Calculated properties

tetragonal CdSc₂Te₄ (space group I4̄, tetragonal) / DFT-r2SCAN / theoretical direct gap Eg,dir 2.041 eV
cubic Mg₃Y₂As₄ (space group P4̄3m, cubic), +0.75% (001) biaxial strain / HSE06@PBE / theoretical direct gap Eg,dir 2.353 eV
rhombohedral Mg₂Zn₃O₅ (space group R3m, rhombohedral), -1.6% (0001) biaxial strain / DFT-PBE / theoretical direct gap Eg,dir 1.200 eV [measured: Zn0.6Mg0.4O (alloy, wurtzite, P63mc): optical gap 4.35 eV (film, 298 K, approximate, excitonic absorption edge, barrier layers, optical transmittance)]
rhombohedral InAlN₂ (space group R3m, rhombohedral) / HSE06@PBE / theoretical direct gap Eg,dir 1.789 eV [measured: Al0.5In0.5N (alloy, wurtzite, P63mc): optical gap 2.56 eV (film, sputtered on sapphire, degenerate n-type 10^20-10^21 cm-3, Burstein-Moss shifted)]
orthorhombic Ga₂AlAs₃ (space group Imm2, orthorhombic), +1% axial strain in the [010] direction / B3LYP / theoretical direct gap Eg,dir 1.947 eV
tetragonal Pb₂SnTiO₆ (space group P4mm, tetragonal) / PBE0 / theoretical direct gap Eg,dir 4.218 eV
PbGeBr4 (space group C2/m) / PBE0@PBE / theoretical direct gap Eg,dir 3.945 eV
rhombohedral Li₇TaO₆ (space group R3, rhombohedral), +1.5% axial strain in the [11̄00] direction / HSE06@PBE / theoretical direct gap Eg,dir 6.588 eV
rhombohedral Ba₂CdB₆O₁₂ (space group R3̄, rhombohedral) / rev-vdW-DF2 / theoretical direct gap Eg,dir 4.870 eV
trigonal MgZn₄CdO₆ (space group P3m1, trigonal), +1.6% (0001) biaxial strain / DFT-r2SCAN / theoretical direct gap Eg,dir 0.788 eV
monoclinic Cd₂SSe (space group Cm, monoclinic) / DFT-r2SCAN / theoretical direct gap Eg,dir 1.193 eV
CdI2-type MgI₂ (space group P3̄m1, trigonal), +1.2% (0001) biaxial strain / GW (G0W0@PBE) / theoretical direct gap Eg,dir 5.117 eV
hexagonal Na₂MgSn (space group P6₃/mmc, hexagonal), +2% [0001] uniaxial strain, lateral dimensions fixed / mBJ / theoretical direct gap Eg,dir 0.616 eV
rhombohedral SnSiO₄ (space group R3̄m, rhombohedral), in the GeSiO₄ lattice / DFT-PBE / theoretical direct gap Eg,dir 4.090 eV
rhombohedral InGaO₃ (space group R3̄, rhombohedral), +2.4% (0001) biaxial strain / DFT-PBE / theoretical direct gap Eg,dir 1.620 eV [measured: unstrained InGaO3 (β-Ga2O3 type, C2/m): band gap 3.3 eV (approximate)]
anosovite-type Ta₃N₅, -1% (001) biaxial strain / HSE06@PBE / theoretical direct gap Eg,dir 2.655 eV
14H-SiC / DFT-r2SCAN / theoretical direct gap Eg,dir 3.341 eV [measured: SiC (cubic, F-43m): smallest direct gap 6.0 eV (300 K)]
orthorhombic Al₂Se₂ClBr (space group Pmm2, orthorhombic), +2.4% (001) biaxial strain / GW (G0W0@PBE) / theoretical direct gap Eg,dir 2.679 eV
orthorhombic BaCaH₄ (space group Pmn2₁, orthorhombic), in the SrCaH₄ lattice / DFT-r2SCAN / theoretical direct gap Eg,dir 3.363 eV
orthorhombic TlCuO (space group Cmcm, orthorhombic) / DFT-PBEsol / theoretical direct gap Eg,dir 0.238 eV
tetragonal Sc₂InAlN₄ (space group P4/mmm, tetragonal), in the Sc₂GaAlN₄ lattice / DFT-HSE06 / theoretical direct gap Eg,dir 1.866 eV
Sn2GeSiO8 (space group Pmmm), -0.8% uniaxial strain along [100] / HSE06@PBE / theoretical direct gap Eg,dir 2.786 eV
hexagonal CaIn₂SbP (space group P6₃mc, hexagonal) / LAK / theoretical direct gap Eg,dir 0.511 eV
orthorhombic Ga₃Al₃P₅As (space group Pmm2, orthorhombic), -0.5% axial strain in the [100] direction / DFT (LDA) / theoretical direct gap Eg,dir 1.373 eV